DFT results

SnCdCa$_2$S$_4$ (P4/mmm), using the Ca$_2$CdZnS$_4$ cell parameters / DFT (PBE) / theoretical E$_g$: 0.00 eV
defect chalcopyrite cadmium selenogallate (I$\bar{4}$) / PET-OMAD-S (machine-learned potential) / Voigt–Reuss–Hill shear modulus: 19.88 GPa / polycrystalline Young's modulus (Hill): 50.27 GPa / elastic stiffness coefficient c$_{11}$: 52.19 GPa / elastic stiffness coefficient c$_{12}$: 22.49 GPa / elastic stiffness coefficient c$_{13}$: 29.56 GPa / elastic stiffness coefficient c$_{33}$: 53.08 GPa
W2SeO9 (Cmmm) / MACE-MPA-0 (machine-learned potential) / bulk modulus B$_0$: 139 GPa
ZnMnO$_2$ (P3m1), +3% equibiaxial strain in (0001), other strain components zero / DFT (PBEsol) / DOS within ~0.2 eV of E$_F$: 0.116 states/eV per atom / near-E$_F$ spin polarization: 78.57 % / highest spin moment of any atom: 4.365 Bohr magnetons / E(ε) − E(0): 18.28 meV atom⁻¹ / mean biaxial stress (tension positive): 7.651 GPa
Pd$_4$PtFe$_3$ (P4/mmm) / EAM (force field) / bulk modulus B$_0$: 186 GPa
Sn$_2$LaKO$_6$ (P4/mmm) / revTPSS / CBM effective mass: 0.21 m_0
calcite-type InBO3 (R-3c) / DFT (PBEsol) / static k value: 10.1
WSeTe (Pm), (001) in-plane biaxial strain of -1% / DFT (r2SCAN) / DOS within ~0.4 eV of E$_F$: 0.237 states/eV per atom